DFT results

Crystal, Symmetry, Case, observed, Theory, Remark, Result
orthorhombic neodymium orthochromite, -, -, -, r2SCAN, 4f moments left out, net magnetic moment μ 0.00 μB per atom
hexagonal ZrZnN2, "P63mc, #186", -, -, r2SCAN, -, bulk modulus B_0 193 GPa
Cd2Sc2O5, C2/m, -, -, r2SCAN, -, cell volume per atom 13.0 Å³/atom
orthorhombic AuCo2Ti6C6, "Cmme, #67", "metal: Al, role: anode", -, r2SCAN, -, "V_avg (vs. Al, lower cutoff 0.05 V) 0.20 V; specific capacity Q for Al at potentials ≥ 0.05 V 835 mAh/g; volume change on Al uptake down to 0.05 V 65 %"
hexagonal CuRbGe2Te3, "P63/m, #176", -, -, r2SCAN+rVV10, -, cell volume per atom 31.1 Å³/atom
BaSi(PO4)2, C2/m, -, -, r2SCAN, -, shear modulus of elasticity 62 GPa; E-modulus 150 GPa
monoclinic Ga8Si, "C2/m, #12", -, -, r2SCAN, -, cell volume per atom 19.6 Å³/atom
monoclinic AlSc2LaSrBaO8, "Pc, #7", -, -, r2SCAN, -, net magnetic moment μ 0.00 μB per atom
Zn2Ga3Ge5, Pmma, -, -, r2SCAN, -, calculated band gap 0.00 eV
monoclinic Sr5GeP2, "C2, #5", -, -, r2SCAN, -, net magnetic moment μ 0.00 μB per atom
NaLiPdSe2, Cmc21, -, -, HSE06, -, calculated band gap 1.46 eV
HP3-silicon(IV) sulfide, -, -, -, r2SCAN, -, bulk modulus B_0 30 GPa
rhombohedral Mo3S4, "R-3, #148", -, density 5.2 g/cm³ (X-ray density from lattice parameters), r2SCAN, -, theoretical density 5.11 g/cm3; energy relative to competing phases 51 meV per atom; cohesive energy (E_coh) 4.89 eV/atom; D(E_F) 0.58 per eV per atom
orthorhombic AlInCo2O6, "Pna21, #33", -, -, r2SCAN+U, -, theoretical density 5.95 g/cm3
orthorhombic Al3MnMg2, "Ama2, #40", -, -, r2SCAN, -, cell volume per atom 17.2 Å³/atom
hexagonal ScCuSrF6, "P-62m, #189", -, -, r2SCAN, -, cell volume per atom 12.6 Å³/atom
triclinic Ta2NO7, "P-1, #2", -, -, r2SCAN+rVV10, -, enthalpy of formation -2.20 eV/atom
Au2GeMoO6, P-1, -, -, r2SCAN+rVV10, -, theoretical density 7.78 g/cm3; energy relative to competing phases 92 meV per atom; cohesive energy (E_coh) 4.82 eV/atom
tetragonal InLiPo2, "I-42d, #122", -, -, r2SCAN+rVV10, -, theoretical density 6.31 g/cm3; energy relative to competing phases -2 meV per atom; cohesive energy (E_coh) 2.82 eV/atom
tetragonal BeCo2, "I4/mcm, #140", -, -, r2SCAN, -, net magnetic moment μ 1.06 μB per atom
ThAs, Fm-3m, -, -, r2SCAN+rVV10, -, theoretical density 9.48 g/cm3; cohesive energy (E_coh) 6.31 eV/atom; D(E_F) 0.639 per eV per atom
C11b niobium disilicide, -, -, "NbSi2 (hexagonal, P6222): formation enthalpy -138.1 kJ/mol, or -0.4771 eV/atom (298 K)", r2SCAN, -, enthalpy of formation -0.42 eV/atom
orthorhombic RuGd2O5, "Pnma, #62", -, -, r2SCAN, the magnetic order is undecided, net magnetic moment μ 0.00 μB per atom
YMnTe3, P2/m, -, -, HSE06+D3, -, calculated minimum direct band gap 0.72 eV; theoretical density 5.71 g/cm3